Computed values

| Formula | Case | Functional | Remark | Potential energy (relative to the slab at rest and the projectile far away) [eV] |
|---|---|---|---|---|
| single-layer WS2 | one impact of a neutral 5 eV Cl atom, incident along the normal, aimed at a point 0.1 Å from the highest W atom, on a line that passes 1.77 Å from S at the top and 1.80 Å from S at the top, slab at 0 K, at the moment of the greatest force on the projectile | RPBE on r2SCAN geometries | not checked against measurements; one trajectory, not a mean | 3.84 |
| bare Mo(110) | one impact of a neutral 50 eV Ar atom, incident at 75° from the normal, on a line that passes 1.83 Å from Mo at the top and 1.43 Å from Mo at the top, slab at 0 K, at the moment of the greatest force on the projectile | DFT (r2SCAN) | not checked against measurements; one trajectory, not a mean | 3.68 |
| (2×1)-reconstructed Si0.5Ge0.5(100) surface with every dimer atom capped by a single Cl | one impact of a neutral 25 eV H atom, incident along the surface normal, aim point 0.1 Å from the topmost Si, trajectory 0.64 Å from Cl (1.9 Å above the top) and 0.10 Å from a top Si, T = 0 K, at peak force on the projectile | DFT (r2SCAN) | not checked against measurements; one trajectory, not a mean | 9.19 |
| Si(100)-(2×1):F with one F per dimer Si atom | one impact of a neutral 5 eV F atom, incident along the surface normal, aim point 0.1 Å from the topmost Si, trajectory 0.59 Å from F (1.5 Å above the top) and 0.10 Å from a top Si, T = 0 K, at peak force on the projectile | r2SCAN+rVV10 on r2SCAN geometries | not checked against measurements; one trajectory, not a mean | 0.06 |